According to r²SCAN, Hf4AuGeN2 (space group P-6m2) has a lattice parameter a of 3.240 Å, a cell length c of 13.64 Å, a density ρ of 13.55 g/cc, a mean nearest-neighbor separation of 2.398 Å and a minimum atomic pair distance r_min of 2.234 Å.
At the r²SCAN level, Li substituting for Sn (4-fold site) in Mg3CdSn2O6 (space group Pm) (1 in 4) shows a lattice parameter a of 6.549 Å, a unit cell dimension b of 4.290 Å, a cell length c of 6.388 Å, a ⟨d⟩ from the doped site to its 4 NNs of 2.123 Å and a lattice volume change on a per-atom basis of -3.153 %.